| Crystal | Space group | System | Functional | Volume [Å³ per atom] |
|---|---|---|---|---|
| In5As4Sb | R3m | +1.5% uniaxial strain along [11-20] | r2SCAN | 30.0 |